Crystal & Space group & Case & Method & Result & lab value \\
\hline
L12 Ir3Ti & Pm-3m, #221 & - & r²SCAN & Poisson's ratio from the Hill-averaged bulk and shear moduli 0.261; polycrystalline longitudinal sound velocity 5.585 km s⁻¹; transverse sound velocity vt of the polycrystalline aggregate 3.174 km s⁻¹; elastic-constant Debye temperature TD 432.4 K & - \\
tetragonal beryllium selenide (BeSe) & P4/nmm, #129 & [100] axis strained uniaxially by -0.5% & PET-OMAD-S+D3(BJ) (machine-learned potential) & lowest zone-center optical phonon frequency (negative if imaginary) 136.2 1/cm & - \\
monoclinic In2TlCsI4 & P2/m, #10 & - & AM05 & formation energy -0.95 eV/atom & - \\
InTe & R3m & -4.5% biaxial strain in the (0001) plane & PBEsol on HSE06 bands + spin-orbit coupling & one-third of the trace of the electron mobility tensor at 300 K 230.7 cm²/Vs; average electron mobility in the strained plane at 300 K 196.5 cm²/Vs; electron mobility perpendicular to the strained plane at 300 K 299.0 cm²/Vs; direction-averaged hole drift mobility at 300 K 146.0 cm²/Vs; average μh in the strain plane at 300 K 56.41 cm²/Vs; hole mobility μh normal to the plane of strain at 300 K 325.2 cm²/Vs & unstrained InTe (I4/mcm): hole mobility = 150 cm²/(V s) \\